{"formula": "Sr2Cd3O5", "sg": "Immm", "xc": "DFT-HSE06", "volume [Å³/atom]": 15}
{"formula": "Pt₂AgGa", "sg": "I4/mmm", "xc": "DFT-HSE06", "density of states within about 0.2 eV of the Fermi level [states/eV per atom]": 0.198, "mean Fermi velocity [10⁵ m/s]": 12.40}
{"formula": "Ir₂PtCuAl₂", "sg": "C2", "xc": "r2SCAN+rVV10", "volume [Å³/atom]": 14}
{"formula": "PbFCl-type lanthanum fluorosulfide", "xc": "DFT-PBEsol", "bulk modulus [GPa]": 102}
{"formula": "Cs₂Na₂PoTe", "sg": "Imma", "xc": "DFT-r2SCAN", "energy of formation [eV/atom]": -1.2}
{"formula": "MgCd₂Zn₄O₇", "sg": "Cm", "xc": "DFT-r2SCAN", "lowest optical phonon at the zone centre (negative if imaginary) [cm⁻¹]": 68.18}
{"formula": "LiCo₂Si", "sg": "Fm-3m", "case": "in the unit cell of MnCo₂Si", "xc": "DFT-PBEsol", "remark": "without LO-TO splitting", "top optical phonon [cm-1]": 498}
{"formula": "HfMoSn₂S₈", "sg": "C2/m", "case": "under biaxial strain of +0.75% in the (010) plane", "xc": "DFT-PBEsol", "density of states within about 0.4 eV of the Fermi level [states/eV per atom]": 0.451, "energy relative to the unstrained cell [meV/atom]": 0.609, "mean in-plane stress, positive in tension [GPa]": 0.595}